First-principles data

Formula  System  Functional  Remark  ΔE_seg of the lowest-energy segregation site vs. the most stable bulk Rh site (negative = favourable) [eV]
Al at the Σ11 (113)[1-10] symmetric tilt grain boundary in fcc Rh  1.19 solute atoms per nm²  r2SCAN meta-GGA  this method missed its lab check  -0.10